Computed values

With r²SCAN, we obtain for CaGaAlSe2S2 (P21, #4) (+0.8% biaxial strain in the (010) plane) a volume of 24.8 Å³ per atom.
With GGA-PBEsol, we obtain for ScInN2 (R-3m) (at 8 GPa) a volume of 11.4 Å³ per atom.